WMo2S3Te3 [Cm, No. 8], 2D form, 1L nanosheet by r2SCAN+D3(BJ) → mean nearest-neighbour (NN) spacing 2.515 Å, thickness excluding van der Waals radii 3.368 Å, a-axis lattice constant 3.350 Å, lattice parameter b 17.41 Å
Sc8C3N [R-3m, No. 166], neutral Sc vacancy (next to 3 C), calculated in a cell of 24 atoms by PBEsol → DOS near EF (about ±0.4 eV) 0.769 states/eV per atom
Sr5MgZn2 [Fmmm], neutral Mg vacancy, 32-atom cell by HISS → DOS near EF (about ±0.4 eV) 0.911 states/eV per atom
CaMg5Pt6 [Cmmm, No. 65] by PBEsol → enthalpy of formation -0.78 eV/atom